First-principles data

Calculations on Sn(Sb) (site 2 of 2) in Ga2PSb in P3m1 (1-in-8 replacement) with PET-MAD-S 1.6 (machine-learned potential) yield a substitution energy of 0.86 eV.

Calculations on the (100) surface of TlSe-type InGaSe2 in I4/mcm (12.2 Å film) with DFT (PBEsol) yield a surface formation energy of 0.18 J/m².